Calculated properties

Compound & Space group & System & Method & Remark & Result \\
\hline
α-cristobalite SiO$_{2}$(101) with 4.9 Q3 silanols (single Si-OH) per nm² & - & reaction O-SiH3* + O3 → O-SiH2(OOOH)* (oxidant's insertion; following O-H* + SiH3(NiPr2) → O-SiH3* + HNiPr2; the grafted Si is bonded to one O of the surface), slab model with a 1.63 nm² lateral cell & r2SCAN+rVV10 & - & d(Si–O) at the TS (bond formed) 3.88 Å; d(H–O) at the TS (bond formed) 1.35 Å; d(Si–H) at the TS (bond cleaved) 1.65 Å; ν$_{i}$(TS), lower bound 845 cm-1 \\
gas-phase reaction SnMe(NMe2)3 → Sn(NMe2)3 + Me & - & - & PBE0-D3(BJ) & - & length of the Sn-C bond to the dissociating ligand before dissociation 2.135 Å; total Wiberg-Mayer bond order to the leaving ligand 0.85; compliance-based force constant of the bond that breaks 215 N/m; Bader fragment charge of the leaving ligand before dissociation -0.35 e; ΔE$_{elec}$ for dissociation into unrelaxed fragments 318 kJ/mol \\
Ru(0001), with a quarter layer of O in hcp hollows (2×2) & - & F atom (bonded to Ta, and to Ru of the surface) of intact adsorbed TaF5, coverage 0.99 per nm² & RPBE ΔSCF on r2SCAN+rVV10 geometries & not checked against measurements & F 1s binding energy plus the adsorbate-free surface's work function, minus the 1s binding energy of F bonded to Ta in gaseous TaF$_{5}$ at 1.88 Å from its heavy neighbor -2.87 eV \\
hydroxylated monoclinic HfO2(-111), with 2.3 terminal OH and 2.3 bridging OH per nm² & - & C atom (in C3H9HfO3; bonded to 3 H and O; one of 3 alike) of the adsorbed product of the step O-H* + Hf(OMe)4 → O-Hf(OMe)3* + MeOH, coverage 0.76 per nm² & r2SCAN ΔSCF on r2SCAN+rVV10 geometries & not checked against measurements; the product may have lower forms & C 1s core-level shift vs. C bonded to 3 H and O in gaseous hafnium tetramethoxide 0.00 eV; initial-state part of the C 1s shift (relative to C bonded to 3 H and O in gaseous Hf(OMe)4) 0.82 eV; final-state (screening) part of the C 1s shift (relative to C bonded to 3 H and O in gaseous Hf(OMe)4) -0.82 eV \\
bare TiN(100) & - & MoCl5 adsorbed on a full inhibitor layer of hexanethiol (bound by HexSH → C6H13S* + ½ H2; 5.6 per nm²), less one molecule per cell,, 1.78 nm² cell, gas at 10 Pa & transition-state theory on optB88-vdW//r2SCAN+rVV10 & not checked against measurements; the adsorbed precursor is ionized, so this holds only at about one per cell; with estimated vibrations & log₁₀ of the equilibrium fractional surface coverage of the undissociated molecule at 400 °C, reactions excluded -4.5 \\
Ti substituting for Si at the metastable form of the coincidence interface of C54 TiSi2(001) with N-terminated TiN(111) & - & one antisite per 1.38 nm² of interface, 7:19 surface-cell match, rotation angle 4.2°, TiN under -3.1% and -3.6% in-plane strain, a shortest, c longest & r2SCAN meta-GGA & not checked against measurements; an idealized interface, with no sites tried inside the TiN; the clean interface may be only metastable & min E$_{seg}$ vs. substitutional solute in bulk TiSi$_{2}$ (E$_{seg}$ < 0: segregation favored) -3.52 eV \\
prereaction complex for the ligand exchange Ta(CH$_{3}$)$_{3}$Cl$_{2}$(g) + BH$_{3}$(g) → TaH(CH$_{3}$)$_{3}$Cl(g) + BH$_{2}$Cl(g) & - & spin-zero state & PBE0-D3(BJ)//ωB97X-D3(BJ) & not checked against measurements & relative enthalpy ΔH at 298 K (isolated reactants taken as zero) -128.6 kJ/mol \\
an extra Mg atom in amorphous In2O3 & - & charge +2, mean over cells & DD-PBE0 on r2SCAN geometries & not checked against measurements; a learned potential made the glass & barrier for 10 Å migration out of its deepest site 2.00 eV \\
rhombohedral perovskite LAO & - & Ru$_{Al}$, μ_Ru − μ_Ru(elemental) = 0 eV, μ_Al − μ_Al(elemental) = 0 eV & r2SCAN with HSE06 band edges & not checked against measurements & formation energy at the VBM for charge state +2 1.85 eV; formation energy at the VBM for charge state +1 4.00 eV; formation energy at the VBM for charge state 0 6.75 eV; formation energy at the VBM for charge state -1 10.18 eV; defect formation enthalpy with the Fermi energy at midgap 6.66 eV \\
hydroxylated rutile SnO2(110), with 4.7 terminal OH and 4.7 bridging OH per nm² & - & surface O atom (bonded to H and 2 Sn; donating an H bond to O; 0.7 Å below the surface's top heavy atom; one of 6 alike) & PBEsol ΔSCF on r2SCAN+rVV10 geometries & its lab check passed, but had no case like this & binding energy E$_{b}$ of the oxygen 1s level with respect to the vacuum level on a scale anchored to one measured peak 537.14 eV; O 1s chemical shift referenced to the substrate's own O 1s line 1.20 eV \\
Sb_6/graphene & - & no reaction with the surface & r2SCAN+rVV10 & this method missed its lab check; the flat form isn't level & energy of the heaped or upright form less the flat-lying form -1.95 eV \\
Cl transfer from adsorbed SiCl$_{2}$I$_{2}$ to the Mo/Si-terminated tetragonal MoSi$_{2}$(110) surface to give SiClI$_{2}$* and Cl* & - & - & rev-vdW-DF2 & this method missed its lab check & activation barrier relative to the adsorbed reactant 0.29 eV; transition-state energy relative to the gas-phase reactant -2.49 eV \\
gaseous ReI3⁻ & - & sextet, anion of: rhenium triiodide & r2SCAN-D4//ωB97X-D3(BJ) & - & ΔE$_{elec}$ (quartet − sextet) 0.54 eV \\
free-standing (010) slab of antipolar orthorhombic (Pbca) Hf$_{0.5}$Zr$_{0.5}$O$_{2}$ with 6 cation layers & - & hkl relative to a 10.0 Å × 5.2 Å × 5.1 Å cell, alternating Hf and Zr cation planes, each surface covered with 5 H$_{2}$O per 51 Å² cell & r2SCAN+rVV10 & not checked against measurements; some molecules are loosely bound and turn easily; sensitive to the arrangement of H; the k-mesh can miss a band edge & electron affinity from the bulk band edge for the surface with the higher vacuum level 1.58 eV; bulk-based EA of the surface with the lower E$_{vac}$ 1.38 eV \\
(Be, Hf)-codoped w-AlN with Be on 16.7% and Hf on 16.7% of cation sites & - & fully relaxed Al$_{32}$Be$_{8}$Hf$_{8}$N$_{48}$ supercell, one special quasi-random structure & DFT-LDA & the same calculation in r2SCAN+rVV10 missed its lab check & kt² 16.3 % \\
ZrO$_{2}$:Sr (Pca2₁, 3.12% cation-site substitution, 1.56% of O sites vacant for charge balance) & - & (001) layer under equibiaxial strain of 0%, one Zr$_{31}$SrO$_{63}$ special quasi-random cell, domain-wall-free switching with interchange of spacer and polar sublayers & DFT-LDA & the same calculation in r2SCAN+rVV10 missed its lab check; real films switch at far lower fields & E$_{c}$,int from the path's maximum slope, forward direction 8.2 MV/cm; E$_{c}$,int from the path's maximum slope, backward direction 6.8 MV/cm \\
amorphous multicomponent oxide with In, Ga and Zn cations in a mole ratio of 3:1:1 & - & O atom (bonded to 3 In and 1 Zn; 3.03 Å from the defect) at an O vacancy holding one H (charge -1; as H on metal; the missing O was bonded to 3 In; nearest metals In at 1.8 Å, In at 2.0 Å, In at 2.5 Å, Zn at 2.6 Å and In at 3.6 Å) & r2SCAN meta-GGA & such values missed their lab check; a learned potential made the glass; metals trap two of the electrons, and in HSE06 such forms are almost never as stable as charge +1 & ¹⁷O quadrupolar coupling constant C_Q 2.07 MHz; η (EFG) 0.83 \\
amorphous InGaZnO$_{4}$ generated with a cooling rate of 3 K/ps & - & O vacancy (charge +1; the missing O was bonded to 2 In, 1 Ga and 1 Zn; nearest metals Ga at 1.6 Å, Zn at 2.0 Å, In at 2.1 Å, In at 2.5 Å and Zn at 3.3 Å) & LAK on r2SCAN geometries & not checked against measurements; a learned potential made the glass; this form is never the stable one in HSE06 & overall ESR hyperfine broadening from In, Ga and H nuclei (standard deviation σ) 40.0 mT; standard deviation σ of the entire In, Ga and H hyperfine pattern in ESR after removing the nucleus with the largest contribution 23.2 mT; spin-density participation ratio normalised to a cell of about 170 atoms 0.070 \\
model Cu native oxide (Cu$_{2}$O(100), [μ-OH] = 5.6 nm⁻²) vs. model SiOCH (methylated a-SiO$_{2}$, [Si-CH$_{3}$] = 2.8 nm⁻², [OH] = 1.4 nm⁻²) & - & initial uptake of bis(ethylcyclopentadienyl)ruthenium after the inhibitor acetylacetone (enol) (100 Pa; a full layer wherever it stays), precursor gas at 10 Pa & transition-state theory on optB88-vdW//r2SCAN+rVV10 (no better than guessing on published processes) & r2SCAN+rVV10 missed its lab check on sticking probabilities; first steps on ideal surfaces, not a film's selectivity; one patch of a glass that a learned potential made; the slab may have a lower form; this approach missed its lab check on selectivity; uptake on SiOCH may be too high; uptake on oxidised Cu may be too low & log10(rate on oxidised Cu / rate on SiOCH) at 250 °C -14.8; log10(rate on oxidised Cu / rate on SiOCH) at 350 °C -12.6 \\
W & Im-3m & Co on W's site & RPBE & the same calculation in PBEsol missed its lab check & Ω$_{rel}$ -3.6 Å3; biaxial strain coefficient of the formation energy, (110) plane, tensile strain positive 77 meV/%; strain derivative of the defect formation energy under uniaxial tension along [100] 29 meV/% \\
ZnO (wurtzite), Mg content 8.33% of cation sites & - & stress-free, one Zn$_{44}$Mg$_{4}$O$_{48}$ SQS, most favourable unconstrained ferroelectric reversal path identified in a cell of 48 f.u. & r2SCAN meta-GGA & not checked against measurements & polarization reversal barrier 58.3 meV per formula unit \\
HfO$_{2}$:Yb (Pca2₁, 12.5% cation-site substitution, 3.12% of O sites vacant for charge balance) & - & σ = 0, Hf$_{28}$Yb$_{4}$O$_{62}$ SQS (one configuration), homogeneous P reversal through P4_2/nmc & GGA-PBEsol & the same calculation in r2SCAN+rVV10 missed its lab check; real films switch at far lower fields & E$_{c}$,int from the path's maximum slope, forward direction 9.1 MV/cm; E$_{c}$,int from the path's maximum slope, backward direction 3.5 MV/cm \\
[Zn(H$_{2}$O)$_{6}$]²⁺ + C$_{4}$H$_{5}$NO$_{4}$²⁻ = [Zn(C$_{4}$H$_{5}$NO$_{4}$)(H$_{2}$O)$_{3}$] + 3 H$_{2}$O (aqueous) & - & ligand, in any protonation state: iminodiacetate & DLPNO-CCSD(T)/CBS//B3LYP-D4 plus ωB97M-V/SMD solvation with no outer waters & the same calculation in ωB97M-V/SMD missed its lab check; the method's mean absolute error on like measurements is 9.5 log units & log10 of the stability constant at 25 °C 21.8 \\
substrate-free 1L 2H-MoS$_{2}$ with one Cu adatom & - & - & HSE06 hybrid DFT & depends on the cell's size; the carrier is lower when delocalised; such values missed their lab check & E(0/-) - E$_{VBM}$ 2.63 eV; E$_{CBM}$ - E(0/-) -0.41 eV; (0/-1) transition level referenced to vacuum -3.75 eV \\
silicon & Fd$\bar{3}$m, #227 & interstitial hydrogen atom at an extrinsic-type stacking fault lying in the (111) plane, charge q = +1, vs. its ground-state bulk site & HSE06 on r2SCAN geometries (VASP) & not checked against measurements & E$_{site}$ at d = 1.6 Å from the fault center (next to 2 Si) 0.010 eV; E$_{site}$ at d = 3.1 Å from the fault center (next to 2 Si) -0.049 eV \\
aqueous conversion of [Ag(C2H8N2)(H2O)2]⁺ (roughly tetrahedral, singlet, ligand bound by 2 amine N) to [Ag(C2H8N2)(H2O)]⁺ (linear, singlet, ligand bound by 1 amine N) & - & balanced by liquid water; ligand, in any protonation state: ethylenediamine & ωB97M-V/SMD//B3LYP-D4 with no outer waters & not checked against measurements & ΔG° at 25 °C 8.1 kJ/mol \\
PhEt adsorbed on Mo(321) & - & PhEt: ethylbenzene & optB88-vdW//rev-vdW-DF2 & the same calculation in rev-vdW-DF2 missed its lab check & E$_{ads}$ (negative if bound) -2.41 eV; E$_{form}$ using CH$_{4}$ gas and H$_{2}$ gas as references 5.00 eV \\
N2 adsorbed on bare Ge(100), with buckled dimers (p(2×2)) & - & coverage 0.78 per nm², intact & ωB97M-V//r2SCAN+rVV10 & the same calculation in r2SCAN+rVV10 missed its lab check & adsorption energy E$_{ads}$ (negative = exothermic) -0.18 eV \\
bare Mo(110) versus amorphous Si3N4 with 4.3 NH2 and 4.3 NH per nm² & - & initial uptake of MoCl5 after the inhibitor p-toluidine (100 Pa; a layer with a one-molecule gap in each cell wherever it stays), precursor at 10 Pa & transition-state theory on r2SCAN+rVV10 (no better than guessing on published processes) & this method missed its lab check on sticking probabilities; first steps on ideal surfaces, not a film's selectivity; one patch of a glass that a learned potential made; the slab has a lower form; this approach missed its lab check on selectivity; uptake on Mo(110) may be too high; uptake on Si3N4 may be too high & log10 of the uptake rate ratio of Mo(110) to Si$_{3}$N$_{4}$ at 250 °C 0.0; log10 of the uptake rate ratio of Mo(110) to Si$_{3}$N$_{4}$ at 400 °C 0.1; log10 of the uptake rate ratio of Mo(110) to Si$_{3}$N$_{4}$ at 550 °C 0.5 \\
amorphous multicomponent oxide with In, Ga and Zn cations in a mole ratio of 2:1:1 & - & H atom (of a hydroxyl; nearest O at 1.005 and 1.66 Å; its O has In at 2.13 Å (which has 5 O), In at 2.13 Å (6 O), In at 2.53 Å (3 O)) at interstitial H (charge -1; as a hydroxyl; nearest metals In at 2.6 Å, In at 2.6 Å, Ga at 2.6 Å, In at 3.0 Å and In at 3.1 Å) & HSE06 on r2SCAN geometries & such values missed their lab check, which had only other elements; a learned potential made the glass; it may ionize in a larger cell; metals trap two of the electrons, and in HSE06 such forms are almost never as stable as charge +1; includes a lasting rearrangement of the glass & quadrupolar coupling C_Q(²H) 0.184 MHz; η (EFG) 0.05 \\
zinc-blende silicon carbide & - & Ti$_{C}$ & HSE06 hybrid DFT & a lower state may be missing; this method missed its lab check on levels & full width at half maximum of the emission band at 300 K for hole capture at charge +1 0.34 eV \\
elementary step *AlH(Me-amd) → *AlH + *Me-amd on Ir(111) & - & Me-amd: N,N'-dimethylacetamidinate & harmonic transition-state theory on rev-vdW-DF2 & this method missed its lab check on barriers & log10 of the reverse rate constant in s⁻¹ at 300 °C, per site at unit coverages 10.7 \\